DFT results

| Compound | Space group | Case | Functional | Remark | Result |
|---|---|---|---|---|---|
| Co8PtIr | P3m1, no. 156 | - | r²SCAN | - | density of states within about 0.2 eV of the Fermi level 0.739 states/eV per atom; spin polarisation near the Fermi level -50.20 %; largest spin moment on one atom 1.958 μB |
| Fe2CrCSn | P4/mmm, no. 123 | +2% biaxial strain in the (001) plane | r2SCAN+SOC | - | density of states within about 0.2 eV of the Fermi level 0.716 states/eV per atom; largest spin moment on one atom 1.853 μB; largest orbital moment on one atom, in size 0.035 μB |
| CoIr3 | Pm-3m, no. 221 | -2.4% biaxial strain in the (001) plane | vdW-DF-C09 | - | density of states within about 0.2 eV of the Fermi level 1.361 states/eV per atom; mean Fermi velocity 4.177 10⁵ m/s; energy relative to the unstrained cell 27.83 meV/atom; mean in-plane stress, positive in tension -15.50 GPa |
| AgZn5 | P-62m, no. 189 | - | HSE12s | - | density of states within about 0.2 eV of the Fermi level 0.143 states/eV per atom |
| Nb5Ni2 | I4/mmm | at 16 GPa | DFT-LDA | - | density of states within about 0.2 eV of the Fermi level 0.957 states/eV per atom |
| FeIr4Cd3 | P4/mmm, no. 123 | - | HSE | - | density of states within about 0.2 eV of the Fermi level 0.367 states/eV per atom; spin polarisation near the Fermi level -11.32 %; shear modulus (Hill average) 73.16 GPa; Young's modulus (Hill average) 194.9 GPa; elastic constant C11 321.5 GPa; elastic constant C12 94.64 GPa |
| fcc ruthenium metal | - | +0.5% biaxial strain in the (111) plane | DFT-LDA | - | density of states within about 0.2 eV of the Fermi level 1.036 states/eV per atom; mean Fermi velocity 7.043 10⁵ m/s; energy relative to the unstrained cell 1.478 meV/atom; mean in-plane stress, positive in tension 3.830 GPa |
| Ta3Au5 | P4/mmm, no. 123 | - | rSCAN | - | density of states within about 0.2 eV of the Fermi level 0.638 states/eV per atom |
| W2VS3Se3 | Cm, no. 8 | - | vdW-DF-cx | - | density of states within about 0.2 eV of the Fermi level 0.401 states/eV per atom |
| VReSe4 | Cm | at 6 GPa | rVV10 | - | density of states within about 0.2 eV of the Fermi level 0.388 states/eV per atom |
| RuSi | P4/nmm | - | HSE | - | density of states within about 0.2 eV of the Fermi level 0.293 states/eV per atom; mean Fermi velocity 6.197 10⁵ m/s |
| LaFe2Zn2C | P4/mmm, no. 123 | - | r²SCAN | doubtful: the run may have ended in a false, metastable or unconverged electronic or spin state | density of states within about 0.2 eV of the Fermi level 0.612 states/eV per atom; spin polarisation near the Fermi level -35.35 %; largest spin moment on one atom 2.467 μB |
| La4Al2O | I4/mmm, no. 139 | - | SG4 | - | density of states within about 0.2 eV of the Fermi level 0.903 states/eV per atom |
| Ti5ZnSi2 | I4/mmm | - | BEEF-vdW | - | density of states within about 0.2 eV of the Fermi level 1.027 states/eV per atom |
| α-elemental tin | Fd-3m, no. 227 | +1.5% shear strain between [001] and [110] | WC | - | density of states within about 0.2 eV of the Fermi level 0.073 states/eV per atom |
| Mo2Cr2C3 | C2/m, no. 12 | - | r²SCAN | - | density of states within about 0.2 eV of the Fermi level 0.651 states/eV per atom |